Q: What does mBEEF give for a neutral Sn vacancy (site 3 of 4) in Sn12GeSiO16 [P3m1] (30-atom cell, from the pure elements) (remark: doubtful: it includes the strain energy of another functional's geometry)?
A: The defect formation energy is 3.15 eV.

Task: estimate the LDA result for a neutral Sb-on-Ga antisite (site 1 of 2) in indium gallium antimonide (InGaSb2) [No. 160] (32-atom cell, from the pure elements) (remark: doubtful: it includes the strain energy of another functional's geometry).
Answer: defect formation energy 1.18 eV

Q: What does PBEsol give for a neutral Cs self-interstitial in cesium potassium magnesium antimonide (CsKMg2Sb2) [No. 99] (24-atom cell, from the pure elements)?
A: The defect formation energy is 1.99 eV.

Task: estimate the r²SCAN+SOC result for a neutral vacant Ta site (next to 1 Pd and 13 Ta) in Ta2Pd intermetallic [No. 129] (24-atom cell, Ta-rich) (remark: doubtful: it includes the strain energy of another functional's geometry).
Answer: defect formation energy 3.48 eV

Task: estimate the HSE06 result for a neutral Pd-on-Bi antisite in Ti2Pd2GaBi intermetallic [No. 122] (24-atom cell, from the pure elements) (remark: doubtful: it includes the strain energy of another functional's geometry).
Answer: defect formation energy 2.15 eV

Task: estimate the N12 result for a neutral Ca vacancy in Cs2CaSe2 [C2/c] (30-atom cell, from the pure elements) (remark: doubtful: it includes the strain energy of another functional's geometry).
Answer: defect formation energy 5.06 eV

Task: estimate the MACE-MPA-0 (machine-learned potential) result for a neutral Se vacancy (site 1 of 4) in Mn3Se4Te2 [P3m1] (36-atom cell, from the pure elements) (remark: doubtful: it includes the strain energy of another functional's geometry).
Answer: defect formation energy 1.16 eV

Q: What does r2SCAN give for a neutral vacant Sn site (site 2 of 6) in Sn6Ge3Si [No. 8] (30-atom cell, from the pure elements)?
A: The defect formation energy is 1.49 eV.

Q: What does vdW-DF3-opt2 give for a neutral Nb-on-Be antisite (12-fold site) in Be12Nb intermetallic [No. 139] (52-atom cell, Nb-rich) (remark: doubtful: it includes the strain energy of another functional's geometry)?
A: The defect formation energy is 3.72 eV.

Q: What does LDA give for a neutral vacant Sc site (next to 6 Al, 2 In and 6 Sc) in Sc6InAl5 intermetallic [No. 71] (24-atom cell, from the pure elements) (remark: doubtful: it includes the strain energy of another functional's geometry)?
A: The defect formation energy is 1.50 eV.

Q: What does BEEF-vdW give for a neutral vacant La site (next to 1 La, 12 Rh and 3 Sr) in SrLa3Rh8 intermetallic [No. 160] (36-atom cell, from the pure elements) (remark: doubtful: it includes the strain energy of another functional's geometry)?
A: The defect formation energy is 2.89 eV.

Q: What does HSE06 give for a neutral vacant Ta site (next to 2 Mo, 2 Ta and 4 W) in Ta5W5Mo2 intermetallic [No. 12] (36-atom cell, from the pure elements) (remark: doubtful: it includes the strain energy of another functional's geometry)?
A: The defect formation energy is 4.50 eV.

Q: What does HSE06+D3(BJ) give for a neutral vacant In site (site 2 of 6) in In6TeS2Se3 [No. 8] (36-atom cell, from the pure elements) (remark: doubtful: it includes the strain energy of another functional's geometry)?
A: The defect formation energy is 3.06 eV.

Task: estimate the rev-vdW-DF2 result for a neutral Zn self-interstitial in strontium zinc gallium germanide (Sr2ZnGa4Ge3) [No. 115] (40-atom cell, from the pure elements) (remark: doubtful: it includes the strain energy of another functional's geometry).
Answer: defect formation energy 1.91 eV

Q: What does HSE06 give for a neutral vacant In site (11-fold site) in Zr2In9 intermetallic [No. 147] (33-atom cell, In-rich) (remark: doubtful: it includes the strain energy of another functional's geometry)?
A: The defect formation energy is 0.34 eV.

Q: What does PET-OMAD-S (machine-learned potential) give for a neutral Ir-on-Ga antisite (site 1 of 3) in Y2RuIr3Ga4 [P-4m2] (30-atom cell, from the pure elements)?
A: The defect formation energy is 1.57 eV.

Task: estimate the mBEEF result for a neutral P self-interstitial in Ga6PSb5 [No. 25] (24-atom cell, from the pure elements) (remark: doubtful: it includes the strain energy of another functional's geometry).
Answer: defect formation energy 1.98 eV

Task: estimate the PBEsol result for a neutral interstitial H atom in RuPt2 intermetallic [No. 139] (27-atom cell, Ru-rich).
Answer: defect formation energy 0.64 eV

Q: What does LDA give for a neutral Mg vacancy in MgSc2Zn [P4/mmm] (32-atom cell, from the pure elements) (remark: doubtful: it includes the strain energy of another functional's geometry)?
A: The defect formation energy is 1.84 eV.

Task: estimate the HSE06 result for a neutral vacant Ta site in ZrTaIr6 intermetallic [No. 123] (32-atom cell, from the pure elements) (remark: doubtful: it includes the strain energy of another functional's geometry).
Answer: defect formation energy 7.23 eV

Task: estimate the HSE06+D3(BJ) result for a neutral vacant Zr site (site 2 of 3) in Zr5P2Se4 [No. 12] (33-atom cell, from the pure elements) (remark: doubtful: it includes the strain energy of another functional's geometry).
Answer: defect formation energy 3.10 eV

Q: What does PBEsol give for a neutral vacant Ba site in barium manganese rhenium oxide (Ba2MnReO6) [No. 139] (30-atom cell, from the pure elements) (remark: doubtful)?
A: The defect formation energy is 4.64 eV.

Q: What does AM05 give for a neutral vacant Sr site (site 1 of 3) in Sr5Tl3 intermetallic [No. 69] (32-atom cell, Tl-rich) (remark: doubtful: it includes the strain energy of another functional's geometry)?
A: The defect formation energy is 1.14 eV.

Q: What does r²SCAN+D3(BJ) give for a neutral I-on-Cl antisite (site 2 of 3) in Be2Cl3I [No. 8] (36-atom cell, from the pure elements)?
A: The defect formation energy is 1.31 eV.

Task: estimate the r2SCAN result for a neutral vacant vanadium site (next to 2 C and 4 N) in V3Ti4C2N5 [No. 2] (28-atom cell, from the pure elements).
Answer: defect formation energy 2.69 eV

Task: estimate the PBEsol result for a neutral Ni vacancy (site 1 of 4) in TaFe2Ni9 [P4/mmm] (48-atom cell, from the pure elements).
Answer: defect formation energy 1.77 eV

Q: What does MACE-MPA-0 (machine-learned potential) give for a neutral Zn-on-Sn antisite (site 2 of 2) in MgZnSn3O8 [Cm] (26-atom cell, from the pure elements)?
A: The defect formation energy is 3.70 eV.

Q: What does r2SCAN give for a neutral Sn-on-Ge antisite (next to 6 Se) in Sn2Ge2S3Se5 [No. 156] (36-atom cell, from the pure elements) (remark: doubtful: it includes the strain energy of another functional's geometry)?
A: The defect formation energy is -0.68 eV.

Task: estimate the LDA result for a neutral Li-on-Y antisite in Li2YScSe4 [P2/m] (32-atom cell, from the pure elements) (remark: doubtful: it includes the strain energy of another functional's geometry).
Answer: defect formation energy 4.80 eV

Q: What does r2SCAN give for a neutral vacant Si site (site 3 of 5) in SnSi5C2Ge4 [No. 1] (24-atom cell, from the pure elements)?
A: The defect formation energy is 1.66 eV.

Q: What does HSE06 give for a neutral vacant Pd site (next to 3 Mg, 7 Pd and 2 Sb) in magnesium palladium antimonide (MgPd4Sb) [No. 12] (36-atom cell, from the pure elements) (remark: doubtful: it includes the strain energy of another functional's geometry)?
A: The defect formation energy is 0.93 eV.

Task: estimate the r²SCAN+D3(BJ)-ATM result for a neutral vacant Li site in lithium scandium titanium oxide (LiScTi2O6) [No. 26] (40-atom cell, from the pure elements).
Answer: defect formation energy 5.38 eV